DFT results

At the DFT (PBEsol) level, KPt₂Se₃ [R3̄m] (in the RbPt₂Se₃ lattice) (remark: without LO-TO splitting) shows a highest zone-center phonon of 228 cm⁻¹.
At the DFT (PBEsol) level, hcp indium (starting from the Cmcm structure) (remark: without LO-TO splitting) shows a highest zone-center phonon of 122 cm⁻¹.
At the HSEsol level, ordered Mg₀.₅Cd₀.₅Te [P4/mmm] (remark: without LO-TO splitting) shows a highest zone-center phonon of 151 cm⁻¹.
At the DFT (r2SCAN) level, ordered Mg₀.₅Cd₀.₅S₀.₅Se₀.₅ [Pmm2] (remark: without LO-TO splitting) shows a highest zone-center phonon of 334 cm⁻¹.
According to rVV10, TiPtS2Se2 [P3m1] (-1% uniaxial strain along [1-100]) (remark: without LO-TO splitting) has a highest zone-center phonon of 314 cm⁻¹.
According to PET-MAD-S 1.6 (machine-learned potential), HfTi₂C₂ [R3̄m] (remark: without LO-TO splitting) has a highest zone-center phonon of 620 cm⁻¹.
At the PET-OMAD-S (machine-learned potential) level, LuInS2 [R3m] (remark: without LO-TO splitting) shows a highest zone-center phonon of 295 cm⁻¹.
At the HISS level, PdMn7 [Fm-3m] (remark: doubtful; without LO-TO splitting) shows a highest zone-center phonon of 216 cm⁻¹.
According to r2SCAN+D4, RbCaH₂F [P4/mmm] (remark: without LO-TO splitting) has a highest zone-center phonon of 1161 cm⁻¹.
At the EAM (force field) level, L12 TiAl3 [Pm-3m] (+0.5% biaxial strain in the (001) plane) (remark: without LO-TO splitting) shows a highest zone-center phonon of 389 cm⁻¹.
According to DFT (LDA), CsNbCl₆ (cesium hexachloroniobate(V)) [R3̄] (remark: without LO-TO splitting) has a highest zone-center phonon of 367 cm⁻¹.
According to DFT (r2SCAN), MgTi₂Au₃ [P4/mmm] (remark: without LO-TO splitting) has a highest zone-center phonon of 244 cm⁻¹.
According to DFT (PBEsol), LiMgPtP [F4̄3m] (remark: without LO-TO splitting) has a highest zone-center phonon of 363 cm⁻¹.
According to DFT (r2SCAN), ordered Y₂Si₁.₅Ge₀.₅O₇ [Pm] (remark: without LO-TO splitting) has a highest zone-center phonon of 1029 cm⁻¹.
At the r2SCAN+D3(BJ) level, GaSCl [P2₁/m] (remark: without LO-TO splitting) shows a highest zone-center phonon of 442 cm⁻¹.
According to optB88-vdW, SrSnS₂ [P4/mmm] (remark: without LO-TO splitting) has a highest zone-center phonon of 230 cm⁻¹.